| Crystal | Case | Functional | Remark | Result |
|---|---|---|---|---|
| bare (100)-oriented silicon surface with asymmetric dimers in a primitive (2×2) pattern | surface Si atom (bonded to 3 Si, and to Cl and Mo of the adsorbate; 0.4 Å below the adsorbate-free surface's top heavy atom) beside reacted MoCl5 (split into Cl3Mo (on Si) and 2 × Cl (on Si)), surface coverage 0.85 nm⁻² | PBEsol ΔSCF on r2SCAN+rVV10 geometries | its lab check passed, but had no case like this; other products may be lower | Si 2p3/2 BE (vs. E_vac of the adsorbate-free surface, one-point calibration to experiment) 104.88 eV; Si 2p3/2 chemical shift referenced to the substrate's own Si 2p3/2 line 0.53 eV |
| In-Ga-Zn oxide (amorphous, 3:1:1 metal atomic ratio) | O atom (bonded to 1 In, 1 Ga and 1 Zn at 1.88 to 2.10 Å), melt-quench model no. 8, without defects | DFT (r2SCAN) | such values missed their lab check; a learned potential made the glass | ¹⁷O quadrupolar coupling constant C_Q 3.34 MHz; asymmetry parameter of the nuclear quadrupole interaction 0.17 |
| free-standing β-Ga2O3 (100) slab (C2/m phase) with 6 cation layers | 1 substitutional In on Ga sites per 35 Å² cell, cation layer 2, no adsorbates, 2×1 in-plane supercell, hkl relative to a 12.2 Å × 3.0 Å × 5.8 Å cell | r2SCAN on r2SCAN+rVV10 geometries | the same calculation in r2SCAN+rVV10 missed its lab check | E_seg of In from mid-film, negative = favorable -0.066 eV per In |
| In-Ga-Zn oxide (amorphous, 3:2:1 metal atomic ratio) | O atom (bonded to 2 Ga and 1 Zn; 3.29 Å from the defect) at an O vacancy holding one H (charge -1; as H on metal; the missing O was bonded to 2 In, 1 Ga and 1 Zn; nearest metals Ga at 1.9 Å, Zn at 2.1 Å, In at 2.2 Å, In at 2.4 Å and In at 3.6 Å) | LAK on r2SCAN geometries | such values missed their lab check; a learned potential made the glass; it may ionize in a larger cell; metals trap two of the electrons, and in HSE06 such forms are almost never as stable as charge +1 | ¹⁷O quadrupolar coupling constant C_Q 5.25 MHz |
| monoclinic HfO2 | niobium–carbon complex (NbHf–CO), charge -2, spin 1/2, on the O site with 4 Hf at a mean 2.20 Å, about C1 symmetry, nucleus: Hf with 6 O at 2.08 to 2.29 Å and 1 C at 2.17 Å, 3.88 Å from the atom with the most spin | DD-PBE0 on HSE06 geometries | - | site spin magnetisation (Voronoi-cell integration) 0.015 electrons |
| clean TiN(100) | N atom (bonded to 2 C and Zr, and to Ti of the surface; N-C 1.46 to 1.47 Å, N-Zr 2.33 Å, N-surface Ti 2.26 Å; one of 2 alike) of intact adsorbed ZrCp(NMe2)3, surface coverage 0.86 nm⁻² | r2SCAN ΔSCF on r2SCAN+rVV10 geometries | not checked against measurements; the hole is probably overscreened in this small cell | core-level N 1s binding-energy shift (relative to N bonded to 2 C and Zr in gaseous ZrCp(NMe2)3, a mean over 3 such atoms, after adding the adsorbate-free surface's work function) -1.06 eV; final-state (screening) part of the N 1s shift (relative to N bonded to 2 C and Zr in gaseous ZrCp(NMe2)3, a mean over 3 such atoms, after adding the adsorbate-free surface's work function) -1.89 eV |
| free-standing ZrO2 slab (parent phase: monoclinic P21/c, orientation: (-111), cation layers: 6) | 2 H2O per face per 44 Å² cell, with 2 La substituting Zr and 1 O vacancy in the same cell, dopants in cation layer 2 | r2SCAN+rVV10 | this method missed its lab check | La segregation energy with respect to the middle of the slab (negative values favour segregation) -0.170 eV per La |
| oxygen vacancy near the interface of (0001)-oriented GaN with Al2O3 | a-Al2O3/GaN(0001) Ga-face, interface 1, 1.1 Å into the a-Al2O3 | DFT (r2SCAN) | one site in one model; shallow levels aren't counted; includes a wider rearrangement of the stack; a lower structure may be missing | thermodynamically stable charge state for E_F at the GaN valence band maximum 2 e; stable defect charge state at E_F = E_C of GaN 0.00 e |
| bare α-Al2O3(1-102) | ordered monolayer of the amine C6H7N (R-NH2 → RNH2*, R = phenyl) | r2SCAN+rVV10 on rev-vdW-DF2 geometries | this kind of calculation missed its lab check | energetically most favourable coverage on a per-molecule basis, of 2.74 and 4.11 2.74 molecules/nm² |
| Q³ α-cristobalite SiO2(101) surface (4.9 SiOH nm⁻²) | band of the antisymmetric Si-C stretch of CH3 bonded to Si (mixed with the rock of CH3 bonded to Si; skeletal bend at Si bonded to two C and two O; one mode per cell) at the reacting site after the step O-H* + SiMe3(OEt) → O-SiMe2(OEt)* + CH4, slab model with a cell area of 1.6 nm² | DFT-PBEsol | such values missed their lab check in r2SCAN+rVV10; the product may have lower forms | ν̃_harm 794 cm⁻¹ |
| Pt at a Σ = 13 (431)[-111] symmetric tilt GB in body-centred cubic Mo | one segregated atom for every 1.01 nm² of boundary | DFT (r2SCAN) | only its sign was checked against measurements | Rice-Wang change in work of separation per solute atom, solute at its most stable site on either fracture surface (negative if embrittling) -0.55 eV; ΔW_sep per unit area with the solute on its preferred fracture surface, at the most stable site -0.09 J m-2 |
| K atom dissolved interstitially in amorphous Y2O3 | charge state +1, averaged over cells | DFT (r2SCAN) | a learned potential made the glass | elastic strain energy of the glass network at the migration transition state 0.58 eV |